Simulation summary

r2SCAN meta-GGA predicts that intermetallic MgRuZn4 [Immm, no. 71] has a real part of the dielectric constant at a wavelength of 633 nm of 9.1 and an Im(ε) at 633 nm of 18. r2SCAN meta-GGA gives thallium tetrafluoroaluminate [I4/mcm, no. 140] a m* of holes parallel to the (001) plane of 1.1 m_0 and a hole effective mass along the c axis of 12 m_0.